the (100) BiSO surface (No. 139) (5.9 Å slab) was studied in DFT (r2SCAN), where its γ_surf equals 0.7 J/m2.
Within DFT-PBEsol, the (110) surface of Li2BrI (I-42d) (4.3 Å film) (remark: doubtful: this method may have relaxed the cell to another structure than the given one) is found to have a γ_surf of 0.1 J/m2.
the (110) La4YAu5 surface (No. 123) (7.8 Å slab) was studied in DFT (r2SCAN), where its γ_surf equals 0.9 J/m2.
the (100) CaTiIr2Ge surface (No. 119) (4.0 Å slab) was studied in PET-OMAD-S (machine-learned potential), where its γ_surf equals 1.4 J/m2.
Within DFT (LDA), the (100) Ni2ZrGe2 surface (No. 129) (7.6 Å slab) (remark: doubtful: it includes the strain energy of another functional's geometry) is found to have a γ_surf of 1.8 J/m2.
The (11-20) surface of NbV2C2 (R-3m) (10.5 Å film) was studied in vdW-DF2 (remark: doubtful: it includes the strain energy of another functional's geometry), where its γ_surf equals 2.6 J/m2.
the (100) PdAuSn6Sb2 surface (No. 5) (5.8 Å slab) was studied in r2SCAN+SOC (remark: doubtful: it includes the strain energy of another functional's geometry), where its γ_surf equals 0.4 J/m2.
Within DFT (r2SCAN), the (11-20) surface of PdNiIn2Bi (P3m1) (6.7 Å film) is found to have a γ_surf of 0.7 J/m2.
the (110) Mo5Pt4 surface (No. 139) (17.7 Å slab) was studied in DFT-PBEsol, where its γ_surf equals 2.5 J/m2.
Within hybrid DFT (HSE06), the (10-11) Li2CeN2 surface (No. 164) (8.0 Å slab) is found to have a γ_surf of 0.7 J/m2.
Within DFT (r2SCAN), the (100) surface of Zn2Ga2Al3 (C2/m) (17.1 Å film) is found to have a γ_surf of 0.8 J/m2.
The (001) surface of BaSe3 (Cmcm) (8.8 Å film) was studied in r2SCAN+D4, where its γ_surf equals 0.3 J/m2.
the (010) ordered MgS0.5Se0.5 surface (No. 59) (16.0 Å slab) was studied in optB86b-vdW (remark: doubtful: it includes the strain energy of another functional's geometry), where its γ_surf equals 0.6 J/m2.
The (010) surface of YSeO3F (P21/m) (10.5 Å film) was studied in DFT (r2SCAN), where its γ_surf equals 0.5 J/m2.
The (0001) surface of Pd3AuBi2Sb6 (R-3) (11.1 Å film) was studied in DFT (r2SCAN), where its γ_surf equals 0.8 J/m2.
the (100) YCuOSe surface (No. 129) (7.7 Å slab) was studied in DFT (r2SCAN), where its γ_surf equals 0.9 J/m2.